{"formula": "cubic Cs2TcBr6", "sg": "Fm-3m", "case": "(111) slab, 12.1 Å film", "xc": "PBEsol", "DOS within ~0.2 eV of E_F [states/eV per atom]": 1.457}
{"formula": "monoclinic In2Au2Sn", "sg": "P21/m", "case": "(010) slab, 7.1 Å film", "xc": "BEEF-vdW", "DOS within ~0.2 eV of E_F [states/eV per atom]": 0.539}
{"formula": "hexagonal TaWCN", "sg": "P-6m2", "case": "(11-20) slab, 4.4 Å film", "xc": "PBEsol", "DOS within ~0.2 eV of E_F [states/eV per atom]": 0.751}
{"formula": "Au2AgZn", "sg": "R-3m", "case": "(11-20) surface, 8.6 Å film", "xc": "r2SCAN", "remark": "doubtful", "DOS within ~0.2 eV of E_F [states/eV per atom]": 0.260}
{"formula": "Ag5Sn", "case": "(010) film, about 9 Å thick ({110} on the underlying cubic axes)", "xc": "PBEsol", "DOS within ~0.2 eV of E_F [states/eV per atom]": 0.259}
{"formula": "orthorhombic Zr2BN", "sg": "Cmcm", "case": "(001) slab, 12.7 Å film", "xc": "PBEsol", "DOS within ~0.2 eV of E_F [states/eV per atom]": 0.360}
{"formula": "rhombohedral SrNiCu2", "sg": "R-3m", "case": "(10-10) slab, 3.6 Å film", "xc": "r2SCAN+rVV10", "DOS within ~0.2 eV of E_F [states/eV per atom]": 0.907}
{"formula": "orthorhombic Ni5Ge", "sg": "Cmmm", "case": "(100) slab, 7.1 Å film", "xc": "r2SCAN", "DOS within ~0.2 eV of E_F [states/eV per atom]": 0.895, "spin polarization P close to the Fermi level [%]": -50.22, "highest spin moment of any atom [Bohr magnetons]": 0.633}
{"formula": "monoclinic Sc6AsS5", "sg": "C2/m", "case": "(010) slab, 11.0 Å film", "xc": "HSE06", "DOS within ~0.2 eV of E_F [states/eV per atom]": 0.346}
{"formula": "Nb2Cu", "case": "(001) film, about 9 Å thick", "xc": "PBEsol", "DOS within ~0.2 eV of E_F [states/eV per atom]": 1.078}
{"formula": "orthorhombic TaNb3O8", "sg": "Immm", "case": "(001) slab, 3.5 Å film", "xc": "PBEsol", "DOS within ~0.2 eV of E_F [states/eV per atom]": 0.609}
{"formula": "Cu3Al", "sg": "P3m1", "case": "(11-20) surface, 4.0 Å film", "xc": "r2SCAN+D4", "DOS within ~0.2 eV of E_F [states/eV per atom]": 0.451}